Simulation summary

According to transition-state theory on r2SCAN+rVV10, MoOCl4 adsorbed on a full inhibitor layer of butanal (bound by butanal → C4H7O* + ½ H2; 5.6 per nm²), less one molecule per cell, on clean (100)-oriented TiN surface (simulation cell cross-section 1.78 nm²) (remark: not checked against measurements; its electronic state is in doubt; the adsorbed precursor is ionized, so this holds only at about one per cell; with estimated vibrations) has a Arrhenius activation energy of molecular desorption (400 °C) of 1.66 eV, a log10 of the prefactor of molecular desorption in s⁻¹ (400 °C) of 16.6, a log10 of the rate constant of molecular desorption in s⁻¹ (250 °C) of 0.5, a log10 of the rate constant of molecular desorption in s⁻¹ (400 °C) of 4.1 and a log10 of the rate constant of molecular desorption in s⁻¹ (550 °C) of 6.4.
According to transition-state theory on rev-vdW-DF2//r2SCAN+rVV10 (no better than guessing on published processes), the initial uptake of (diisopropylamino)silane after the inhibitor aniline (100 Pa; a full layer wherever it stays) on pristine W(110) compared to a-SiO2 with a surface OH density of 4.1 per nm² (precursor pressure of 10 Pa) (remark: this method missed its lab check on sticking probabilities; first steps on ideal surfaces, not a film's selectivity; one patch of a glass that a learned potential made; the reference surface relaxed to a lower form; the slab has a lower form; this approach missed its lab check on selectivity; uptake on W(110) may be too high) has a log10 of the uptake rate on W(110) over that on SiO2 (150 °C) of 0.1, a log10 of the uptake rate on W(110) over that on SiO2 (250 °C) of 1.0 and a log10 of the uptake rate on W(110) over that on SiO2 (350 °C) of 1.9.
At the r2SCAN+rVV10 level, Ir single atom on pristine 1H-phase MoTe2 monolayer, free-standing (in its adsorbed configuration) shows a Bader charge of Ir of -0.51 e, a Hirshfeld moment of Ir of 0.47 μB, a net spin moment of 1 μB, a shortest Ir-Te distance of 2.48 Å and a shortest Ir-Mo distance of 2.79 Å.
At the LC-ωPBE-D3(BJ)/SMD//B3LYP-D4 level, aqueous-phase silicon–nitrogen bond scission by HF2⁻ in silicon oxynitride modeled as the Si(OSiH3)(NH2)2-NHSiH3 cluster (extra explicit waters: 3, etchant: 1 M, mechanism: associative) (remark: this method missed its lab check; probably overstates the barrier, as another protonated group would leave first; ωB97M-V's Si-N barriers are far below those from measured etch rates) shows a Gibbs energy barrier at 25 °C (largest rise from the reactants or any minimum reached first) of 81.8 kJ/mol and a log10 of the Eyring rate per bond in s⁻¹ (25 °C, 1 mol/L of etchant) of -1.5.
At the PBEsol level, interstitial O in a stack of monoclinic HfO2(010) between Mo(110) electrodes with 5.6 more O per nm² (distance to the outermost electrode plane 1.5 Å, interface 2, sheet density 9.4×10¹³ cm⁻²) (remark: one site in one model; not checked against measurements) shows a formation energy at the electrode's Fermi level (against O2 molecules) of -3.92 eV.
At the HSE06-D3//r2SCAN+rVV10 level, acetic acid adsorbed on a free monolayer of h-BN (associative (non-dissociative) adsorption at 0.74 nm⁻²) (remark: not checked against measurements) shows an adsorption energy (negative if bound) of -0.29 eV.
At the r²SCAN level, Cl substituting for W at the coincidence interface of tetragonal WSi2(110) with Ta-terminated WC-type TaN(0001) (one solute atom per 0.71 nm², matched at 4:9 surface cells, rotated by 0.2°, TaN strained by 3.1% and 2.3%) (remark: not checked against measurements; an idealized interface, with no sites tried inside the TaN; the host has moments that may be an artifact; the conductor would break within itself first) shows a free-surface segregation energy from a substitutional site in bulk WSi2 (negative if bound) (solute on the WSi2 fracture surface) of -6.94 eV.
According to PBEsol, CsCl-type RhIn (space group Pm-3m) (r2SCAN structure) (remark: the lattice has imaginary phonons at 295 K in one or more functionals) has a ballistic conductance per area (across the (001) plane) of 0.605 ×10¹⁵ S/m², a ballistic conductance per area (across the (110) plane) of 0.559 ×10¹⁵ S/m² and a ballistic conductance per area (across the (111) plane) of 0.576 ×10¹⁵ S/m².
According to PBEsol ΔSCF on r2SCAN+rVV10 geometries, an F atom (bonded to C; one of 3 alike) of intact adsorbed CF3 on Cu(111) (clean surface) (at a coverage of 1.14/nm²) (remark: not checked against measurements) has a core-level F 1s binding-energy shift (relative to F bonded to H in gaseous HF, after adding the adsorbate-free surface's work function) of -3.50 eV.
At the dielectric-dependent range-separated hybrid r2SCAN level, Cu substitutional at the W site of freestanding single-layer 2H-WS2 (remark: such values missed their lab check) shows a transition level above valence band (-1/-2) of 2.83 eV, a transition level below conduction band (-1/-2) of 0.10 eV and a transition level relative to the vacuum level (-1/-2) of -3.60 eV.
According to HSE06 on r2SCAN+rVV10 geometries, monoclinic (P21/c) HfO2 with La on 6.25% of the cation sites and compensating vacancies on 1.56% of the O sites (clamped to the polar phase's (001) plane at -3% biaxial strain, in its own lowest orientation, one quasi-random Hf30La2O63 cell) (remark: not checked against measurements) has a computed band gap (counting any defect levels) of 5.22 eV.
According to r²SCAN, an O atom (bonded to 2 In and 1 Zn; to 3 In and 1 Zn without the defect; 3.13 Å from the defect) at an O vacancy (charge 0; the missing O was bonded to 2 In and 2 Zn; nearest metals Zn at 1.6 Å, In at 1.7 Å, In at 2.4 Å, Zn at 2.4 Å and Zn at 3.7 Å) in amorphous indium gallium zinc oxide with an atomic ratio of In:Ga:Zn = 2:1:3 (remark: such values missed their lab check; a learned potential made the glass) has a quadrupole coupling C_Q of ¹⁷O of -4.84 MHz and a field-gradient asymmetry η of 0.82.
At the r2SCAN ΔSCF on r2SCAN+rVV10 geometries level, a surface Al atom (bonded to 5 O, and to O of the adsorbate; 3.4 Å below the adsorbate-free surface's top heavy atom) beside intact adsorbed H2O on amorphous Al2O3 bearing 7.2 OH groups per square nanometer (at a coverage of 0.90/nm²) (remark: one small patch, and a learned potential made the glass; the surface is metastable, as it has a lower form) shows a core-level Al 2p3/2 binding-energy shift (relative to the substrate's own line) of 0.09 eV, an initial-state part of the Al 2p3/2 shift (relative to the substrate's own line) of -0.04 eV and a final-state (screening) part of the Al 2p3/2 shift (relative to the substrate's own line) of 0.13 eV.
At the r2SCAN ΔSCF on r2SCAN+rVV10 geometries level, a Cl atom (bonded to H, and to W of the surface) of intact adsorbed HCl on bare W(110) (coverage 0.88 per nm²) (remark: not checked against measurements; at best metastable, as a reacted form is lower) shows a core-level Cl 2p3/2 binding-energy shift (relative to Cl bonded to H in gaseous HCl, after adding the adsorbate-free surface's work function) of -1.73 eV, an initial-state part of the Cl 2p3/2 shift (relative to Cl bonded to H in gaseous HCl, after adding the adsorbate-free surface's work function) of 2.06 eV and a final-state (screening) part of the Cl 2p3/2 shift (relative to Cl bonded to H in gaseous HCl, after adding the adsorbate-free surface's work function) of -3.79 eV.
At the r²SCAN level, Ni_Sc at the (111) SISF in scandium trialuminide (space group Pm-3m, cubic) (1/3[-1-12] translation across the fault plane) (remark: not checked against measurements; the reference site may not be converged; a lower structure may be missing) shows a segregation energy (on the site nearest the fault plane, negative if bound) of -0.466 eV and a change in the fault energy per 1% of sites (estimated for a dilute random solution) of -8.3 mJ/m².
According to r2SCAN + a Boltzmann size-effect model, AlB2-type ScB2 (space group P6/mmm) ((10-10) top surface, current in that plane and perpendicular to [-12-10], single crystal with fully diffuse surfaces) (remark: not checked against measurements; its bulk resistivity comes from a calculation that missed its lab check) has a square-wire resistivity at 295 K (5 nm wide) of 29.1 μΩ cm, a square-wire resistivity at 295 K (10 nm wide) of 19.2 μΩ cm and a square-wire resistivity at 295 K (20 nm wide) of 14.0 μΩ cm.